Computed values

Q: What does DFT-r2SCAN give for Ag2 Cd1 Ge1 S2 Te2 (space group No. 5) (remark: doubtful: the cell and its end members may not have kept one structure)?
A: The mixing energy relative to Ag2CdGeTe4 and Ag2CdGeS4 in the I-4 structure is 32.09 meV/atom.